Simulation summary

Calculations on an O atom (bonded to 2 In, 1 Ga and 1 Zn; 3.32 Å from the defect) at interstitial H (charge -1; as H on metal; nearest metals In at 1.8 Å, Ga at 2.1 Å, Ga at 2.6 Å, Ga at 2.8 Å and Ga at 2.8 Å) in melt-quenched amorphous InGaZnO₄ (quench rate 3 K/ps) with LAK on r2SCAN geometries (remark: such values missed their lab check; a learned potential made the glass; usually not the lowest form at this charge; includes a lasting rearrangement of the glass) yield a quadrupole coupling C_Q of ¹⁷O of -3.10 MHz.